HSE06-D3(BJ)//r2SCAN+rVV10 run on clean c(4×4)β surface of AlAs(001), reaction SiH4(g) → SiH3* + H* (dissociative adsorption) at the two atoms of one dimer (bare As and bare As), the block's centre dimer, cell area 1.28 nm² (remark: r2SCAN+rVV10 missed its lab check on barriers; other bonds change too) finished: reverse barrier = 0.75 eV
r2SCAN meta-GGA run on amorphous indium gallium oxide with an atomic In:Ga ratio of 1:2, O atom (bonded to 2 In and 1 Ga; to 3 In and 1 Ga without the defect; 2.61 Å from the defect) at interstitial H (charge +1; as a hydroxyl; nearest metals Ga at 2.4 Å, In at 2.6 Å, In at 2.7 Å, In at 2.9 Å and Ga at 3.1 Å) (remark: such values missed their lab check; a learned potential made the glass) finished: quadrupole coupling C_Q of ¹⁷O = 5.41 MHz, field-gradient asymmetry η = 0.12
r2SCAN meta-GGA run on amorphous indium gallium zinc oxide with an atomic ratio of In:Ga:Zn = 1:4:1, O atom (bonded to 3 Ga; 2.70 Å from the defect) at an O vacancy (charge +2; the missing O was bonded to 3 Ga; nearest metals Ga at 1.6 Å, Ga at 2.3 Å, Ga at 3.0 Å, Ga at 3.2 Å and Ga at 3.3 Å) (remark: not checked against measurements; a learned potential made the glass; includes a lasting rearrangement of the glass; without the cell's charged background, about 0.2 eV higher per unit of positive charge; with the core hole its sign may differ) finished: initial-state O 1s binding-energy shift (relative to its element's mean in the defect-free film) = 0.29 eV, initial-state O 1s binding-energy shift (relative to the same atom without the defect) = 0.31 eV
optB88-vdW//rev-vdW-DF2 run on reaction Si(CH3)3* → Si(CH3)2* + CH3* on Al/Cu-terminated η2-CuAl(001) (axes b < c < a) (remark: not checked against measurements) finished: reaction energy (each species adsorbed separately) = -0.14 eV
optB86b-vdW on r2SCAN geometries run on ZrSi2 (space group Cmcm), dissolved Na, rich limits set by the pure elements or spontaneous vacancies, ignoring other compounds (remark: the same calculation in r2SCAN missed its lab check) finished: equilibrium activation energy of diffusion by Si vacancies, from its most stable site (Zr-rich) = 1.13 eV, equilibrium activation energy of diffusion by Si vacancies, from its most stable site (Si-rich) = 2.72 eV
PBE0-D3(BJ)//ωB97X-D3(BJ) run on gas-phase oxygen transfer Rh(C2H4)2(acac) + N2O → RhO(C2H4)2(acac) + N2, acac: acetylacetonate (remark: the same calculation in ωB97M-V missed its lab check on activation energies; spin-contaminated; a far lower saddle may exist) finished: activation enthalpy at 298 K (from separated reactants, singlet path) = 182.5 kJ/mol
rev-vdW-DF2 run on CH3O on the COD-covered Ru(0001) surface (1.3 COD nm⁻²), 1.59 nm² cell, cod: 1,5-cyclooctadiene (remark: this method missed its lab check on clean surfaces; the clean surface's cell may differ in width) finished: change in adsorption energy from the clean surface (positive if weaker) = 0.13 eV
LAK ΔSCF on r2SCAN geometries run on amorphous In-Ga-Zn oxide (In:Ga:Zn = 10:1:1), O atom (neighbours Zn at 1.86 Å (which has 3 O), In at 2.12 Å (4 O), In at 2.15 Å (6 O); 2.6 Å from the defect) at an O vacancy with one H 2.6 Å away (charge -1; as H on metal; the missing O was bonded to 3 In; the metals nearest to the vacant site are In at 1.9 Å, In at 2.2 Å, In at 2.3 Å, In at 2.9 Å and Zn at 3.2 Å) (remark: not checked against measurements; a learned potential made the glass; it may ionize in a larger cell; metals trap two of the electrons, and in HSE06 such forms are almost never as stable as charge +1; without the cell's charged background, about 0.2 eV higher per unit of positive charge) finished: core-level O 1s binding-energy shift (relative to its element's mean in the defect-free film) = -0.65 eV
LAK on r2SCAN geometries run on Re-doped InGaZnO4 (R3m, 11.1% of Zn sites substituted, 1.4×10²¹ cm⁻³), crystal with Ga and Zn in separate layers, ordered array of neutral dopants, lattice fixed at undoped r2SCAN, site symmetry 1, no SOC (remark: not checked against measurements; another form is close in energy, and other methods may prefer it) finished: calculated mean energy of the lowest majority-spin Re d level in the gap (above the valence band edge) = 0.92 eV, calculated bottom of the lowest majority-spin Re d level in the gap (above the valence band edge) = 0.91 eV, calculated top of the lowest majority-spin Re d level in the gap (above the valence band edge) = 0.94 eV, filling of the lowest majority-spin Re d level in the gap = 100 %, share on Re of the lowest majority-spin Re d level in the gap = 69 %
binary-encounter-Bethe (BEB) theory on G0W0 levels//ωB97X-D3(BJ) run on gaseous CuH(dmap), name: (1-dimethylamino-2-propoxo)hydridocopper (remark: not checked against measurements) finished: total electron-impact ionization cross section at 70 eV = 20.8 Å², total electron-impact ionization cross section at 100 eV = 21.0 Å², total electron-impact ionization cross section at 200 eV = 17.9 Å², total electron-impact ionization cross section at 500 eV = 11.3 Å², total electron-impact ionization cross section at 1000 eV = 7.09 Å²
r2SCAN meta-GGA run on ruthenium at the coincidence-lattice interface between the (001) faces of W and TiN, substituting at the W site of greatest compression, areal density one solute per 0.80 nm², 8:9 cell matching, rotation angle 45°, TiN in-plane strains of -0.2% and -0.2% (remark: not checked against measurements; an idealized interface, with no sites tried inside the TiN) finished: segregation energy from a substitutional site in bulk W (negative if bound) = -1.63 eV
PBEsol on r2SCAN+rVV10 geometries run on a free-standing (100) film of 6 cation layers cut from polar orthorhombic (Pca21) Hf0.5Zr0.5O2, polar axis c, Hf and Zr in alternate planes, 1×2 cell, bare, doped with 1 Ba for Hf and 1 O vacancy per 51 Å² cell, dopants in the second cation layer at the face with the lower vacuum level before doping (remark: not checked against measurements; includes a lasting rearrangement of the host) finished: solution energy (taking up rock-salt BaO and giving off monoclinic HfO2) = 0.509 eV per Ba, change on doping in the vacuum-level step (face with the higher vacuum level before doping minus face with the lower vacuum level before doping) = 0.33 eV
r2SCAN+rVV10 + harmonic transition-state theory on rescaled r2SCAN geometries and vibrations run on Ta4N3 (space group I4/mmm, no. 139), H hopping between interstitial positions, tunnelling ignored, direction of most rapid transport, along the (001) planes, exposed to 1 bar of H2 gas, dilute limit assumed, formation of compounds disregarded (remark: not checked against measurements) finished: log10 of the permeability in atoms/(m s) (100 °C) = -20.1, log10 of the permeability in atoms/(m s) (400 °C) = -2.4, log10 of the permeability in atoms/(m s) (800 °C) = 5.9
PBEsol ΔSCF on r2SCAN+rVV10 geometries run on low-cristobalite SiO2 (101) facet terminated by single silanols at 4.9/nm², N atom (in C2H7NSSb; bonded to 2 C and Sb; accepting an H bond from O) of the adsorbed product of the step O-Sb(NMe2)2* + H2S → O-Sb(NMe2)(SH)* + HNMe2 (earlier: Sb(NMe2)3 binds at O-H and loses NMe2 as HNMe2), surface concentration Γ = 0.61 nm⁻² (remark: its lab check passed, but had no case like this; the product may have lower forms; less sure, as electrons probably drifted into a level that the hole pulls down) finished: core-level N 1s binding energy (from the vacuum level of the adsorbate-free surface, calibrated to one measured line) = 404.53 eV
ωB97M-V/C-PCM//B3LYP-D4 run on Si-N cleavage reaction in the SiN_x wet etch by aqueous H3PO4 (model cluster SiF3-NHSiH3), no explicit water beyond the model, etchant concentration 1 mol·L⁻¹, associative mechanism (remark: this method missed its lab check; no saddle was found, so a constrained structure stands in for it) finished: Gibbs energy of the first transition state relative to the separated reactants (Si-O forms, 25 °C) = 32.1 kJ/mol
optB88-vdW//rev-vdW-DF2 run on atomic H adsorbed on Al/Rh-terminated RhAl(110) precovered with 5.9 AlCl per nm², simulation cell of 1.01 nm² in the surface plane (remark: the same calculation in rev-vdW-DF2 missed its lab check on clean surfaces) finished: formation energy (against H2(g)) = 0.07 eV, change in adsorption energy from the clean surface (positive if weaker) = 0.51 eV